Calculated properties

At the HSE06 (partly with r2SCAN force constants) + T-matrix and Boltzmann transport level, Hf on Mg's site in MgO (space group Fm-3m) (charge +1, 1 unpaired electron, no free-carrier scattering) (remark: the same calculation in r2SCAN missed its lab check on dopants that give free carriers; the defect's scattering is probably a little low; leaves out scattering by the defect's spin or reorientation) shows a number density of defects degrading the 300 K lattice thermal conductivity by 10% of 1.3e+19 cm^-3 and a number density of defects degrading the 300 K lattice thermal conductivity by 50% of 2e+20 cm^-3.